Task: estimate the PBE+U result for Al6EuLi6 (C2/m).
Answer: maximum site-projected spin moment 6.740 μB